r2SCAN meta-GGA gives the Ag–vacancy pair in Al (lowest-energy structure on the migration pathway) (remark: the same calculation in PBEsol missed its lab check) a trace of the relaxation volume tensor of -2.9 Å^3. r2SCAN meta-GGA gives an O atom (bonded to 1 In and 2 Ga; 3.09 Å from the defect) at interstitial H (charge +1; as a hydroxyl; nearest metals Ga at 2.4 Å, In at 2.7 Å, Ga at 2.8 Å, In at 2.9 Å and In at 3.1 Å) in amorphous In-Ga oxide (In:Ga = 1:1) (remark: not checked against measurements; a learned potential made the glass; includes a lasting rearrangement of the glass; without the cell's charged background, about 0.2 eV higher per unit of positive charge; with the core hole its sign may differ) an initial-state oxygen 1s core-electron binding energy minus its mean value in the film without defects of -0.03 eV and an initial-state contribution to the O 1s binding energy shift, referenced to the same atom with no defect present of 0.12 eV. HSE06 on r2SCAN geometries predicts that a Zn atom (bonded to 4 O; 3.96 Å from the defect) at an O vacancy (charge 0; the missing O was bonded to 4 Zn; nearest metals Zn at 1.7 Å, Zn at 1.9 Å, Zn at 1.9 Å, Zn at 3.0 Å and In at 3.4 Å) in amorphous indium gallium zinc oxide with an atomic ratio of In:Ga:Zn = 1:1:4 (remark: such values missed their lab check; a learned potential made the glass) has a ⁶⁷Zn quadrupolar coupling constant C_Q of 23.3 MHz. ωB97M-V//ωB97X-D3(BJ) predicts that the gas-phase dissociation Ir(iPr-amd)(CO)⁺ → Ir(iPr-amd) + CO⁺ (iPr-amd: N,N'-diisopropylacetamidinato) (remark: not checked against measurements) has a dissociation energy (T = 0 K) of 10.64 eV. DD-PBE0 on HSE06 geometries gives interstitial H paired with interstitial H in hexagonal La2O3 (charge -1, spin 1/2, about C2 symmetry, nucleus: La with 7 O at 2.35 to 2.74 Å, 4.8 Å from the atom with the most spin, mean of 2 alike) (remark: this charge is never the stable one; the isotropic part lacks core polarization) a ¹³⁹La isotropic hyperfine coupling constant of 22.2 MHz and a b(¹³⁹La) (A∥ = a_iso + 2b) of 3.56 MHz. r2SCAN+rVV10 predicts that a free-standing (111) slab of monoclinic (P21/c) Hf0.5Zr0.5O2 with 6 cation layers (Hf planes alternating with Zr planes, no capping or adsorbates) (remark: not checked against measurements) has a surface stress along the 7.29 Å cell edge (tensile positive) of 4.65 N/m, a surface stress τ transverse to the 7.29 Å unit-cell edge (τ > 0 tensile) of 1.93 N/m and an absolute off-diagonal component of the surface stress tensor, with one axis along the 7.29 Å cell edge of 1.40 N/m. HSE06 hybrid DFT predicts that interstitial O2 in a-InGaZnO with In:Ga:Zn = 2:1:2 (adjacent to a void, where the 0 charge state is a spin-triplet O2 molecule with one O coordinated to Zn at 2.45 Å and the other to no cation, EF at the conduction band edge, with respect to gaseous O2) (remark: a learned potential made the glass; not checked against measurements, and a related check on crystals missed; without dispersion; one site in one model) has a defect formation energy E^f[X^q] for q = -1 of 0.92 eV and a defect formation energy E^f[X^q] for q = -2 of 0.67 eV. r2SCAN meta-GGA gives H interstitial in amorphous In-Ga-Zn-O (In:Ga:Zn = 1:2:1) (-1 charge state, Ga–OH–Zn hydroxyl, d(Ga–O) = 1.85 Å, d(Zn–O) = 1.95 Å, d(H···O) = 1.52 Å to the next O) (remark: a learned potential made the glass; this method's wavenumbers just missed their lab check) a harmonic ν(O-H) of 2835 cm⁻¹, an O–H distance of 1.008 Å and a Bader charge of the hydrogen atom of 0.63 e.